First-principles data

| Crystal | Space group | System | experiment | Method | Result |
|---|---|---|---|---|---|
| In2O3 | - | (0001) film, about 10 Å thick | - | GGA-PBE | electron affinity 5.1 eV |
| monoclinic LaYGeO5 | Pc | neutral V_Ge (site 1 of 2), pure-element reservoirs, 32-atom supercell | - | r²SCAN | ΔEf 9.6 eV |
| trigonal SnO2 | P3_221 | - | SnO2 (rutile, P42/mnm): band gap 3.7 eV (0 K) | HSE06@PBE | calculated Eg^dir 3.402 eV |
| monoclinic Mg2Zn3O5 | Cm | Mn_Zn (site 3 of 3), 1 of 9 replaced | - | DFT-LDA | lattice constant a 10.56 Å; unit-cell edge length b 3.206 Å; unit-cell parameter c 7.820 Å; average distance from the impurity site to the 4 nearest atoms 1.993 Å; lattice volume change on a per-atom basis 0.542 % |
| tetragonal MgCdTe2 | I-42d | (1 1 0) surface plane, film 4.6 angstroms in thickness | - | DFT-LDA | electron affinity 3.4 eV |
| trigonal Cs3SbAsI9 | P3m1 | - | - | GGA-PBEsol | directionally averaged hole effective mass (harmonic mean) 1.033 m_e; energy of mixing ΔE_mix (reference states: Cs3Sb2I9 and Cs3As2I9, both in space group P-3m1) -1.157 meV atom⁻¹ |
| tetragonal Ni2Cu3 | I4/mmm | (1 1 0) surface plane, film 3.5 angstroms in thickness | - | r²SCAN | N(E) within ~0.2 eV of EF 0.804 states/eV per atom; spin polarization around the Fermi energy -64.01 %; maximum local spin moment 0.681 Bohr magnetons |
| cubic BN | F-43m | (1 1 0) surface plane, film 6.4 angstroms in thickness | - | GGA-PBE | surface energy σ 2.8 J/m² |
| hcp Co | - | (0001) surface plane, film 11.9 angstroms in thickness | - | GGA-PBEsol | mean nearest-neighbor separation 2.402 Å; film thickness measured between the outermost atomic centers 9.859 Å; shortest interatomic distance 2.394 Å |
| ZnSiP2 | P3m1 | (11-20) surface, 9.5 Å film | - | GGA-PBE | ionisation energy 4.9 eV |
| trigonal W4S3Se5 | P3m1 | Bi_Se (site 3 of 5), 1 of 15 replaced | - | r2SCAN+D3(BJ) | total magnetic moment per cell 0.998 Bohr magnetons; maximum local spin moment 0.176 Bohr magnetons |
| KF | Fm-3m | (001) surface, 15.9 Å film | - | GGA-PBEsol | mean nearest-neighbor separation 2.632 Å; film thickness measured between the outermost atomic centers 13.24 Å; shortest interatomic distance 2.617 Å |